Calculated properties

Sn3Ge4S3Te4 (space group No. 8); HSE06; calculated widest gap in the density of states around EF 0.534 eV; calculated ε(lowest unoccupied) − ε(highest occupied) 0.534 eV